Calculations on Sb substituting for Se in orthorhombic Ga2SrSe2Te2 in #66 (1 out of 8) with GGA-PBEsol (remark: doubtful) yield a calculated widest gap in the density of states around EF of 0.264 eV.
Calculations on rhombohedral TaAlPb2O6 in #148 with HSE yield a calculated widest gap in the density of states around EF of 3.754 eV and a calculated HOMO-LUMO gap of 3.754 eV.
Calculations on N substituting for O (site 4 of 5) in orthorhombic sodium triniobate in #59 (1 out of 32) with HSE yield a calculated widest gap in the density of states around EF of 2.912 eV, a calculated HOMO-LUMO gap of 2.912 eV, a net spin magnetisation per cell of 1 Bohr magnetons and a largest single-site spin moment (m_max) of 0.706 Bohr magnetons.
With DD-r2SCANH, we obtain for Te substituting for Br in NbOCl2Br in C2 (1 in 6) a calculated widest gap in the density of states around EF of 2.064 eV, a calculated HOMO-LUMO gap of 2.064 eV, a net spin magnetisation per cell of 1 Bohr magnetons and a largest single-site spin moment (m_max) of 0.629 Bohr magnetons.
Calculations on Nb substituting for Ti (site 1 of 3) in Ti5Pt5Ge2Si3 in Imm2 (1 in 10) with HSE yield a calculated widest gap in the density of states around EF of 1.542 eV and a calculated HOMO-LUMO gap of 0.000 eV.
Calculations on Sb substituting for Mg (site 1 of 2) in MgS2O7 in P-1 (16.7% Sb) with N12-SX yield a calculated widest gap in the density of states around EF of 3.228 eV, a calculated HOMO-LUMO gap of 2.261 eV, a net spin magnetisation per cell of 1 Bohr magnetons and a largest single-site spin moment (m_max) of 0.671 Bohr magnetons.
Calculations on chalcopyrite silver aluminum diselenide in #122 with rev-vdW-DF2 yield a calculated widest gap in the density of states around EF of 1.155 eV and a calculated HOMO-LUMO gap of 1.155 eV. Measurements on AgAlSe2 (I-42d) find a band gap of 2.55 eV (chalcopyrite).
Calculations on Zn substituting for Ag in Ag2TiF6 in P-31m (1 in 6) with mTASK yield a calculated widest gap in the density of states around EF of 3.593 eV and a calculated HOMO-LUMO gap of 0.000 eV.